Computed values

At the RPBE on rescaled r²SCAN geometries level, interstitial B in WN in Pm-3m (under 1 bar each of B2H6 and H2, if no compound forms) (remark: not checked against measurements; beyond the dilute limit, so only a formal value) shows a log10 of the solubility in B atoms per host atom (100 °C) of 6.9, a log10 of the solubility in B atoms per host atom (400 °C) of 5.7 and a log10 of the solubility in B atoms per host atom (800 °C) of 5.2. At the r²SCAN level, a freestanding [10-10]-oriented nanowire, 0.65 nm in diameter, of Pt-Al compound Pt2Al3 in No. 164 (wire stoichiometry Al9Pt6, 15-atom 1D unit cell, axial current, 300 K, resolved by projection on spheres around the atoms) (remark: partly reconstructed from the ideal cut; very sensitive to the Fermi level) shows a share of the ballistic conductance (on the undercoordinated atoms) of 99.0 %. According to r²SCAN+rVV10, the reaction O-H* + Zr(NMe2)4 → O-Zr(NMe2)3* + HNMe2 (first ligand exchange) on hydroxylated m-HfO2 ((-111)) with surface densities of 2.3 terminal OH, 2.3 bridging OH and 2.3 H2O per nm² (1.31 nm² surface cell) (remark: other bonds change too) has a Bader charge of the reacting H atom at the transition state of 0.58 e, a Bader charge of the reacting Zr atom at the transition state of 2.45 e and a Bader charge of the reacting N atom at the transition state of -1.24 e. At the HSE06-D3(BJ)//r²SCAN+rVV10 level, the etch step (*O)3Si(OCH3) + HF(g) + HF(g) → (*O)3SiF + CH3OH(g) + HF(g) (HF replacing OCH3, with a second HF as the proton's relay) on low-cristobalite SiO2(101) with 4.9 OCH3 per square nanometre (1.63 nm² surface cell) (remark: r2SCAN+rVV10 missed its lab check on barriers) shows an activation barrier (from the adsorbed state) of 1.04 eV, a transition-state energy (relative to the separated reactants) of 0.11 eV, a reverse barrier (from the adsorbed products) of 1.42 eV and an overall barrier (largest rise from any state to a later one, desorption included) of 1.06 eV.